First-principles data

[optB88-vdW] Sr2IrCuN2 (Pmmm): lowest q = 0 optical phonon frequency ν_opt (minus sign if imaginary) = 71.03 cm^-1
[PET-OMAD-S (machine-learned potential)] Ti8Mo2NiPt (I4/mmm): lowest q = 0 optical phonon frequency ν_opt (minus sign if imaginary) = 32.86 cm^-1
[PET-OMat-S (machine-learned potential)] CuAl (Pm-3m), +2.4% biaxial strain in the (001) plane, other dimensions held: lowest q = 0 optical phonon frequency ν_opt (minus sign if imaginary) = 217.7 cm^-1
[HSE] CaRuCuSi2 (I-4m2): lowest q = 0 optical phonon frequency ν_opt (minus sign if imaginary) = 158.1 cm^-1